{"formula": "c-Si", "case": "H_i, charge 0, spin 1/2, about D3d symmetry, nucleus: Si with 4 Si at 2.35 to 2.36 Å, 5.69 Å from the atom with the most spin, mean of 6 alike", "xc": "DD-PBE0 on HSE06 geometries", "remark": "this charge is never the stable one; probably depends on the cell's size", "atomic spin population (Voronoi partitioning) [electrons]": 0.012}
{"formula": "4H-SiC", "case": "Si_C, 4H polytype, charge +1, spin 1/2, on the quasi-cubic site of C, about C1 symmetry, nucleus: Si with 3 C at 1.87 to 1.88 Å and 1 Si at 2.16 Å, 2.16 Å from the atom with the most spin", "xc": "PBEsol on HSE06 geometries", "atomic spin population (Voronoi partitioning) [electrons]": 0.003}